Computed values

Formula; System; Method; Remark; Result
GaEt3 adsorbed on bare Ge(100), with buckled dimers (p(2×2)); coverage 0.78 per nm², reacted: split into GaC4H10 (on Ge) and C2H5 (on Ge), 1 Ga-C bond opened; ωB97M-V//r2SCAN+rVV10; "the same calculation in r2SCAN+rVV10 missed its lab check; other products may be lower"; reactive adsorption energy E_ads vs. gas-phase adsorbate (more negative = stronger binding) -2.46 eV
one iodine atom incorporated on the aluminum sublattice in the outermost plane of the aluminum-terminated (110) face of Al3Ta; I relaxes off the site; BEEF-vdW on rescaled rev-vdW-DF2 geometries; the same calculation in rev-vdW-DF2 missed its lab check on pure metals; "reaction energy for substituting I for Al, consuming HI(g) and yielding ½ H2(g) and Al(s) -0.32 eV; solute segregation energy (zero at the corresponding site 5.3 Å deep, negative where this site is more stable) -4.64 eV"
gas-phase reaction Ti(NMe2)3(OH) → Ti(NMe2)2(OH) + NMe2; -; PBE0-D3(BJ); not checked against measurements; "bond dissociation enthalpy (BDE) at 298 K 306.7 kJ mol⁻¹; ΔS(298 K, 1 bar) for the reaction 195 J/(mol K)"
tetragonal (P42/nmc) phase of Hf0.5Zr0.5O2 doped with Gd on 6.25% of cation sites, with 1.56% of the O sites vacant for charge compensation; clamped to the polar phase's (001) plane at 0% biaxial strain, in its own lowest orientation, one quasi-random Hf15Zr15Gd2O63 cell; r2SCAN+rVV10; "not checked against measurements; the tetragonal cell is distorted, and is tetragonal only on average"; mean optical dielectric constant 4.83
low-density a-InGaZnO4 (ρ = 4.75 g/cm³); O atom (bonded to 1 In and 2 Ga at 1.84 to 2.18 Å), defect-free, quenched sample 2; DFT-r2SCAN; "such values missed their lab check; a learned potential made the glass"; "¹⁷O C_Q 4.07 MHz; EFG asymmetry parameter η 0.73"
anatase-type TiO2 with Ti-site co-doping by 1 B and 1 Ta per 8 formula units; lowest arrangement found, stress-free, space group P1, the ideal anatase cell's axes a ≤ b, single domain at 0 K and fixed strain; r2SCAN+rVV10 with PBEsol's Born charges and ε∞; "this method missed its lab check; the cell is polar, so this may be a frozen ferroelectric's response"; "⟨ε_s⟩ 35.8; ε_a(0) 41.4; static κ along the b axis 43.4; static permittivity parallel to the c axis 22.7"
amorphous Ga-Zn oxide (Ga:Zn = 1:1); "Zn atom (bonded to 4 O; 3.66 Å from the defect) at an O vacancy (charge +2; the missing O was bonded to 2 Ga and 1 Zn; nearest metals Zn at 2.7 Å, Ga at 2.7 Å, Ga at 3.1 Å, Zn at 3.7 Å and Ga at 3.8 Å)"; DFT-r2SCAN; "such values missed their lab check; a learned potential made the glass"; "⁶⁷Zn quadrupole coupling constant (C_Q) -12.4 MHz; EFG asymmetry parameter η 0.82"
sublimation Ta2(NEt2)4Cl6(s) → Ta2(NEt2)4Cl6(g); molecular crystal, space group P-1, 2 formula units per primitive cell; r2SCAN-D4//rev-vdW-DF2; the same calculation in rev-vdW-DF2 missed its lab check on differences between like compounds; "energy of sublimation in the static-lattice approximation 154.5 kJ mol⁻¹; heat of sublimation at 298 K (approximated as static energy − 2RT) 149.6 kJ mol⁻¹; D4 dispersion contribution to the static sublimation energy 98.7 kJ mol⁻¹"
Ir/1H-WSe2 monolayer with one upper-face Se monovacancy (one Ir atom, no substrate); -; rev-vdW-DF2 on r2SCAN+rVV10 geometries; the same calculation in r2SCAN+rVV10 missed its lab check; "E_b at the lowest-energy site, relative to the free atom (positive = bound) 6.07 eV; energy at the penetration transition state, referenced to the free atom -2.72 eV; energy at the most stable site relative to an adatom on the pristine sheet -3.24 eV; energy change from an adatom on the pristine sheet to the transition state for crossing the sheet 0.11 eV"
scandium-doped wurtzite GaN (16.7% of cation sites); (0001) film at -1% biaxial strain, one quasi-random Ga40Sc8N48 cell, single domain; r2SCAN+rVV10; -; "clamped-ion term e33^(0) -0.94 C/m²; ionic contribution to the piezoelectric coefficient e33 1.92 C/m²; C33 at fixed internal atomic coordinates 423 GPa"
free-standing (100) film of 6 cation layers cut from body-centred tetragonal (P42/mnm) AlN; indexed on a 5.3 × 5.3 × 3.1 Å cell, bare; r2SCAN+rVV10; not checked against measurements; "effective co-ordination number of cation layer 1, counting inwards from each face and averaging the two 3.4; effective co-ordination number of cation layer 2, counting inwards from each face and averaging the two 3.9; effective co-ordination number of cation layer 3, counting inwards from each face and averaging the two 4.0"
heavily nitrogen-doped 4H-SiC (P6_3mc) with 1.56% carbon-site substitution (7.6×10²⁰ cm⁻³); periodic array of neutral dopants, site beside 4 Si (quasi-cubic), at the undoped r2SCAN lattice, site symmetry 3m, no spin-orbit coupling; TASK on r2SCAN geometries; "not checked against measurements; another form is close in energy, and other methods may prefer it; the Fermi level is uncertain"; Fermi level relative to the conduction band minimum 0.333 eV
Ru growth on Ru(0001) by thermal ALD, half-cycle A: Ru3(CO)12, half-cycle B: O3; doses: 10 Pa for 2 s then 100 Pa for 10 s, with 5 s purges; a mean-field microkinetic model on r2SCAN+rVV10//rev-vdW-DF2 (worse than guessing on published processes); "this model missed its lab check; the model has no sink for the precursor's carbon, so any that stays limits growth; self-limited growth"; net GPC (Ru, 100 °C) 4.0 atoms/nm²
layered hexagonal phase of Ga0.75Sc0.25N with a lanthanum cation fraction of 8.33%, constrained to stay flat; stress-free, one quasi-random Ga32Sc12La4N48 cell; r2SCAN+rVV10; not checked against measurements; "lattice parameter a 3.491 Å; unit-cell edge c 4.685 Å"
O2 adsorbed on hydroxylated β-Ga2O3(010) with 5.8 terminal OH and 5.8 bridging OH per nm²; coverage 0.73 per nm², intact; r2SCAN+rVV10; -; "smallest interatomic distance between non-bonded adsorbate O and surface Ga atoms 2.87 Å; largest change in O-O bond length on adsorption 0.001 Å"
rock salt GaN with Ge on 12.5% of the cation sites and compensating vacancies on 4.17% of the cation sites; stress-free, one quasi-random Ga40Ge6N48 cell; r2SCAN+rVV10; -; "average Bader charge of Ga 1.76 e; average Bader charge of Ge 2.13 e; average Bader charge of N -1.73 e"
Al-substituted polar orthorhombic ZrO2 with Al on 6.25% of cation sites and 1.56% of the O sites vacant to compensate it; clamped to the polar phase's (001) plane at +3% biaxial strain, in its own lowest orientation, one quasi-random Zr30Al2O63 cell; r2SCAN+rVV10; not checked against measurements; energy relative to the monoclinic film 64.3 meV per formula unit
a shorted capacitor of wurtzite Al0.67Sc0.33N (0001) between Ti-ended TiB2(0001) electrodes; 8 cation planes thick, ordered alloy with zigzag chains of the rarer cation, AlB2-type TiB2 strained to fit the film, abrupt single-domain model; TASK on r2SCAN+rVV10 geometries; "the same calculation in HSE06 missed its lab check; the electrode is strained by up to 6.8%; sensitive to spin"; "electron barrier height for polarization directed away from the interface 0.78 eV; electron Schottky barrier height with polarization pointing toward the interface 2.14 eV; hole Schottky barrier height with polarization pointing away from the interface 3.29 eV; depth of the valence-band maximum below the electrode Fermi level (P toward the interface) 1.93 eV"
gas-phase reaction Ag(OEt) → AgH + MeCHO; -; transition-state theory on r2SCAN-D4//PBE0-D3(BJ); not checked against measurements; "log10 of the high-pressure-limit rate constant in s⁻¹ at 200 °C 1.2; log10 of the high-pressure-limit rate constant in s⁻¹ at 300 °C 3.4; log10 of the high-pressure-limit rate constant in s⁻¹ at 400 °C 4.9"
the gas-phase dissociative electron attachment e⁻ + SeH(SiH3) → Se(SiH3)⁻ + H; -; r2SCAN-D4//ωB97X-D3(BJ); not checked against measurements; 0 K thermochemical threshold energy 0.56 eV
hydroxylated monoclinic ZrO2(-111), with 4.5 bridging OH per nm²; reaction O-H* + MoCl5 → O-MoCl4* + HCl, 1.33 nm² cell, gas at 10 Pa; transition-state theory on HSE06-D3(BJ)//r2SCAN+rVV10; "not checked against measurements; with estimated vibrations"; "activation energy from the local Arrhenius slope for gaseous product desorption at 250 °C 0.52 eV; log10(k_des/s⁻¹) of the gaseous product at 250 °C 10.7"
the gas-phase silylation Al(CH3)3 + SiHCl3 → Al(SiCl3)(CH3)2 + CH4; -; PW6B95-D3(BJ)//ωB97X-D3(BJ); not checked against measurements; enthalpy of reaction at 298 K -23.2 kJ mol⁻¹
tricarbonyl(1,3-cyclohexadiene)ruthenium adsorbed on bare Cu(111); coverage 1.14 per nm², intact; r2SCAN+rVV10; at best metastable, as a reacted form is lower in r2SCAN+rVV10; "minimum C-Cu distance between adsorbate C and surface Cu 1.94 Å; maximum change in Ru–C bond length upon adsorption 0.236 Å; largest change in C-C bond length on adsorption -0.042 Å; maximum change in C–O bond length upon adsorption 0.028 Å"
pair of neutral Ar and Nb atoms in vacuum; lowest electronic state found, relative to the separate atoms; scalar-relativistic r2SCAN; not checked against measurements; "interaction energy at a separation of 0.6 Å 785.0 eV; interaction energy at a separation of 0.7 Å 487.5 eV; interaction energy at a separation of 0.8 Å 310.1 eV; interaction energy at a separation of 0.9 Å 197.6 eV; interaction energy at a separation of 1 Å 128.1 eV; interaction energy at a separation of 1.1 Å 85.67 eV"